First-principles data

compound	space group	system	method	result	measured
niccolite (NiAs)	-	-1% biaxial strain in the (11-20) plane	PET-OMat-S (machine-learned potential)	strain-induced change in total energy 1.591 meV atom⁻¹; average in-plane normal stress (+ tensile, − compressive) -1.786 GPa	-
rock-salt LaTe	Fm-3m	-	PBE	elastic stiffness coefficient c$_{44}$ 8.50 GPa; Poisson's ratio (Hill) 0.326	-
zinc-blende CdTe	F$\bar{4}$3m, No. 216	at 4 GPa	PBEsol	calculated E$_{g}$ (direct) 0.908 eV	CdTe (F-43m) at ambient pressure: band gap 1.44 eV (298 K)
WMoCGe	P3m1, No. 156	-	r2SCAN	phonon-limited basal-plane resistivity at room temperature 34.85 μΩ·cm; e-ph resistivity at room temperature (I ∥ c) 14.80 μΩ·cm; λ$_{e}$-ph 0.361; electron mean free path (EMFP) at room temperature 6.865 nm	-